single H atom inserted into amorphous W2C, one supercell, highest-energy transition state of the easiest percolating path, with W atoms at 1.75, 1.84 and 2.12 Å / r2SCAN meta-GGA (remark: a learned potential made the glass) / Bader charge of H: -0.41 e / rough partial volume of H: 1.6 Å³ / largest displacement of a host atom (one of C): 0.42 Å
substitutional hydrogen on an oxygen site, H_O, in amorphous indium hafnium zinc oxide (In:Hf:Zn = 3:1:2), Hf–H–Hf bridge in charge state 0, bonds of 1.90 and 1.91 Å, min. H···O separation 2.37 Å / r2SCAN meta-GGA (remark: a learned potential made the glass) / Bader charge of H: -0.59 e